First-principles data

Task: estimate the r2SCAN result for K2BaSb2O7 [I4/mmm].
Answer: magnetization M 0.00 Bohr magnetons per atom